reaction NH3* → NH2* + H* on Ru(0001) precovered with 1.3 chd per nm², 1.59 nm² cell, chd: 1,3-cyclohexadiene by harmonic transition-state theory on rev-vdW-DF2 (remark: this method missed its lab check on clean surfaces' barriers; the search may have missed a lower arrangement of the layer) → base-10 logarithm of the forward reaction rate constant in s⁻¹ at 200 °C 2.6, base-10 logarithm of the forward reaction rate constant in s⁻¹ at 300 °C 4.4, base-10 logarithm of the forward reaction rate constant in s⁻¹ at 400 °C 5.7, 300 °C reverse rate constant per site at unit coverages, log10(k/s⁻¹) 2.1